First-principles data

| Formula | System | Functional | Remark | Core-level Cu 2p3/2 binding energy (from the Fermi level, calibrated to one measured line) [eV] | Core-level Cu 2p3/2 binding-energy shift (relative to the substrate's own line) [eV] |
|---|---|---|---|---|---|
| clean Cu(111) | surface Cu atom (bonded to H and 9 Cu; level with the adsorbate-free surface's top heavy atom; one of 2 alike) beside the adsorbed product of the step SiH4 → SiH3* + H*, coverage 1.14 per nm² | PBEsol ΔSCF on r2SCAN+rVV10 geometries | its lab check passed, but had no case like this; the product may have lower forms | 932.74 | -0.07 |